| Formula | System | Method | Remark | Effective Hubbard correlation energy U of the defect at charge 0 [eV] |
|---|---|---|---|---|
| near-interface V_O, monoclinic HfO2(001) on amorphous SiO2 | 3.4 Å into the monoclinic HfO2 from interface 1, at a site bonded to 3 Hf | TASK | one site in one model; a nearby site is lower; a lower state of another sort isn't counted; the same calculation in HSE06 missed its lab check | 1.69 |